DFT results

crystal  space group  system  theory  result
trigonal VSnS2Se2  P-3m1  Cr-for-vanadium substitution (Cr_V), 1 of 4 replaced  rVV10  electronic density of states near the Fermi level (within about 0.4 eV) 0.415 states/eV per atom; spin polarisation near the Fermi level 68.44 %; cell spin magnetic moment 5.186 μB; maximum atom-resolved spin moment 2.687 μB
tetragonal Y2PdGa  P4/mmm  Si-for-Ga substitution (SiGa), 1 of 8 replaced  HSE12s  electronic density of states near the Fermi level (within about 0.4 eV) 0.462 states/eV per atom
orthorhombic La4Ni3Sb8  Fmm2  Ga-for-Sb substitution (GaSb) (site 3 of 3), 1 of 16 replaced  r2SCAN  electronic density of states near the Fermi level (within about 0.4 eV) 0.515 states/eV per atom
monoclinic MoWCoNi2Si4  Cm  -  HSE06  electronic density of states near the Fermi level (within about 0.4 eV) 0.331 states/eV per atom; formation energy referenced to the Imm2 phases of W2CoNi2Si4 and Mo2CoNi2Si4 0.978 meV atom⁻¹
hexagonal Mg3Ir2RhIn3  P-62m  neutral In-on-Ir antisite defect (InIr), calculated in a cell of 27 atoms  HSE12  electronic density of states near the Fermi level (within about 0.4 eV) 0.333 states/eV per atom
Pd3In  Pm-3m  Sc substituting for Pd, 1 in 24  PBEsol  electronic density of states near the Fermi level (within about 0.4 eV) 0.560 states/eV per atom
trigonal ZrNb3V8  P3m1  Hf-for-vanadium substitution (Hf_V) (site 2 of 4), 1 of 24 replaced  HSE06  electronic density of states near the Fermi level (within about 0.4 eV) 0.867 states/eV per atom
tetragonal Ir3Rh  P4/mmm  neutral Ir-on-Rh antisite defect (IrRh), calculated in a cell of 32 atoms  HSE06  electronic density of states near the Fermi level (within about 0.4 eV) 0.747 states/eV per atom